DFT results

* Ca$_{3}$Sn$_{5}$(221) slab (space group Cmcm): r2SCAN E$_{vac}$ − E$_{F}$ 3.36 eV
* ZrTi2Sb (space group Cmcm), (111) surface: PBEsol E$_{vac}$ − E$_{F}$ 3.59 eV
* YNi$_{3}$Si$_{2}$(20$\bar{2}$1) slab (space group P6/mmm): r2SCAN E$_{vac}$ − E$_{F}$ 4.01 eV
* TmNiGe(101) slab (space group Pnma), spin-restricted: r2SCAN E$_{vac}$ − E$_{F}$ 3.18 eV
* alpha-Ta$_{2}$C(01$\bar{1}$3) slab (space group P$\bar{3}$m1): r2SCAN E$_{vac}$ − E$_{F}$ 4.07 eV
* Ti5Os (space group C2/m), (30-1) surface: r2SCAN E$_{vac}$ − E$_{F}$ 3.49 eV
* Th$_{5}$Rh$_{2}$(11$\bar{1}$) slab (space group C2/c): r2SCAN E$_{vac}$ − E$_{F}$ 3.23 eV
* Hf2Co (space group I4/mcm), (312) surface: r2SCAN E$_{vac}$ − E$_{F}$ 3.95 eV